Calculated properties

DFT-r2SCAN predicts that PrAsO4 in I41/a (at 600 K) has a cutoff frequency for 50% of the phonon heat transport of 72 cm⁻¹ and a cutoff frequency for 90% of the phonon heat transport of 195 cm⁻¹. DFT-r2SCAN gives zinc-blende CdO a Cd RMS displacement per axis at 298 K of 0.107 Å and an O RMS displacement per axis at 298 K of 0.104 Å. r2SCAN+SOC predicts that electrons as charge carriers in niobium rhodium germanide NbRhGe in Pnma (remark: The undoped crystal's own electrons and holes change the coefficient by 10 μV/K or more up to 10²¹ per cm³ at 300 K, up to 10²¹ at 600 K and up to 10²¹ at 900 K, and the second set's often at heavier doping and lower temperature too. Those values, of which some even have their sign reversed, hang on the overlap, and on giving electrons and holes the same relaxation time. HSE06 gives these bands no gap) has a S at carrier concentration 1e+18 cm⁻³ and T = 300 K of 17 μV/K, a S at carrier concentration 1e+19 cm⁻³ and T = 300 K of 17 μV/K, a S at carrier concentration 1e+20 cm⁻³ and T = 300 K of 15 μV/K and a S at carrier concentration 1e+21 cm⁻³ and T = 300 K of -13 μV/K. r2SCAN+SOC gives hole-type charge carriers in BaAl2O(BO3)2 in R32 (remark: The holes are so heavy that they may hop rather than move in bands, which the calculation assumes) a S at carrier concentration 1e+18 cm⁻³ and T = 900 K of 873 μV/K, a S at carrier concentration 1e+19 cm⁻³ and T = 900 K of 675 μV/K, a S at carrier concentration 1e+20 cm⁻³ and T = 900 K of 476 μV/K and a S at carrier concentration 1e+21 cm⁻³ and T = 900 K of 278 μV/K. r2SCAN+rVV10 predicts that the thallium thulium sulfide TlTmS2 in R-3m (at 300 K) has a median mean free path of heat-carrying phonons of 11 nm, a median heat-carrier speed of 1.8 km s⁻¹ and a median phonon scattering time for heat-carrying modes of 5.9 ps. r2SCAN+rVV10 gives the indium gallium arsenide In2GaAs3 in I-4m2 a pressure coefficient dω/dp of the highest optical phonon of 4.1 cm-1/GPa, a mode Grüneisen parameter γ of the highest optical phonon of 1.06, a lowest mode Grüneisen parameter γi, excluding modes below 50 cm-1 of -1.6 and an incompressibility of 64 GPa. r2SCAN+rVV10 gives ordered In0.2Al0.8Sb in Imm2 (at 300 K) a κ_lat of 19 W/mK, an isotopically pure lattice thermal conductivity of 20 W/mK, a lattice contribution to the thermal conductivity with 100 nm grains of 6.3 W/mK, a phonon thermal diffusivity Dph of 15 mm²/s, a volumetric heat capacity at constant volume of 1.27 MJ/(m³ K) and a heat-capacity-weighted mean anharmonic linewidth relative to frequency (%) of 0.36. r2SCAN+SOC predicts that holes in Rb3Co(CN)6 in P21/c (remark: The holes are so heavy that they may hop rather than move in bands, which the calculation assumes) has a S at carrier concentration 1e+18 cm⁻³ and T = 900 K of 843 μV/K, a S at carrier concentration 1e+19 cm⁻³ and T = 900 K of 645 μV/K, a S at carrier concentration 1e+20 cm⁻³ and T = 900 K of 446 μV/K and a S at carrier concentration 1e+21 cm⁻³ and T = 900 K of 247 μV/K.